Calculated properties

Al2As3Ga4P3 in No. 6, neutral Al on the Ga site (Al_Ga) (next to 2 As and 2 P), supercell of 24 atoms
functional: DFT (r2SCAN)
average outward breathing displacement of the defect's nearest neighbours: -0.003 Å
maximum host-atom displacement: 0.006 Å

PtPdTe3S, Ni substituting for Pt in a sheet, 1 in 4
functional: DFT (LDA)
D(E) averaged from about 0.4 eV below to about 0.4 eV above EF: 0.458 states/eV per atom

PdPtGe in P3m1, (11-20) surface, 8.1 Å film
functional: DFT (PBEsol)
surface energy: 1.6 J/m²

SrIn2P2 in R-3m, (11-20) surface, 6.1 Å film
functional: SOGGA
remark: doubtful
work function φ: 3.6 eV

Nb2VW in No. 123, neutral Nb vacancy (Vac_Nb), 32-atom supercell, referenced to the pure elements
functional: hybrid DFT (HSE06)
remark: not the ground state; doubtful: it includes the strain energy of another functional's geometry
E_form: 4.0 eV

Ru5V3 in No. 55
functional: DFT (r2SCAN)
E_f: -0.3 eV atom⁻¹

BaCuSe2, (001) surface slab, approximately 9 Å thick, indexed in the ordered unit cell, with Te on the outermost Se sites
functional: TM
work function φ: 5.3 eV

Ca2TaIr4Si3 in P-4m2, neutral Si-on-Ir antisite (site 1 of 3), 30-atom cell, from the pure elements
functional: r2SCAN+rVV10
remark: doubtful: it includes the strain energy of another functional's geometry
E_form: 2.2 eV